Simulation summary

## melt-quenched amorphous aluminum silicon yttrium oxynitride (Si/(Al+Si+Y) = 0.37, Y/(Al+Si+Y) = 0.25, N/(N+O) = 0.29)
r²SCAN results
remark: a learned potential made the glass
formation energy: -2.633 eV/atom

## amorphous Si70Mg30 oxide
r²SCAN results
remark: a learned potential made the glass
formation energy: -2.903 eV/atom

## amorphous As44Ga15S41
r2SCAN+D3 results
remark: a learned potential made the glass
formation energy: -0.212 eV/atom

## melt-quenched amorphous S0.42Ge0.4Si0.18
r2SCAN+D3 results
remark: a learned potential made the glass
formation energy: -0.191 eV/atom

## melt-quenched amorphous S0.425As0.24Sb0.22Ga0.115
r2SCAN+D3 results
remark: a learned potential made the glass
formation energy: -0.232 eV/atom

## melt-quenched amorphous Se0.445Ge0.315As0.24
r2SCAN+D3 results
remark: a learned potential made the glass
formation energy: -0.0746 eV/atom

## melt-quenched amorphous Se0.645As0.24Si0.115
r2SCAN+D3 results
remark: a learned potential made the glass
formation energy: -0.157 eV/atom

## melt-quenched amorphous Si0.91Al0.09O1.96
r²SCAN results
remark: a learned potential made the glass
formation energy: -2.932 eV/atom

## melt-quenched amorphous Al0.35Sr0.31Ta0.2Si0.14O1.61
r²SCAN results
remark: a learned potential made the glass
formation energy: -3.166 eV/atom

## amorphous Sb16Ge11.5Ga10S62.5
r2SCAN+D3 results
remark: a learned potential made the glass
formation energy: -0.371 eV/atom

## amorphous Al40.5Y36Si18.5Ti5 oxide
r²SCAN results
remark: a learned potential made the glass
formation energy: -3.354 eV/atom

## melt-quenched amorphous S-As (40 at.% As, balance S)
r2SCAN+D3 results
remark: a learned potential made the glass
formation energy: -0.0598 eV/atom

## melt-quenched amorphous Te0.459S0.361Ge0.18
r2SCAN+D3 results
remark: a learned potential made the glass
formation energy: -0.0800 eV/atom

## melt-quenched amorphous S0.645As0.24Ge0.115
r2SCAN+D3 results
remark: a learned potential made the glass
formation energy: -0.138 eV/atom

## amorphous Si20As5S75
r2SCAN+D3 results
remark: a learned potential made the glass
formation energy: -0.382 eV/atom

## amorphous Ge29Se71
r2SCAN+D3 results
remark: a learned potential made the glass
formation energy: -0.159 eV/atom

## melt-quenched amorphous MgAlTaOx (Mg:Al:Ta = 57:35:8)
r²SCAN results
remark: a learned potential made the glass
formation energy: -2.94 eV/atom

## melt-quenched amorphous S0.71Ge0.29
r2SCAN+D3 results
remark: a learned potential made the glass
formation energy: -0.237 eV/atom

## melt-quenched amorphous Si0.56La0.44O1.78
r²SCAN results
remark: a learned potential made the glass
formation energy: -3.289 eV/atom

## melt-quenched amorphous S0.73Ge0.19Sb0.08
r2SCAN+D3 results
remark: a learned potential made the glass
formation energy: -0.197 eV/atom

## melt-quenched amorphous Te0.476As0.42Se0.104
r2SCAN+D3 results
remark: a learned potential made the glass
formation energy: 0.0878 eV/atom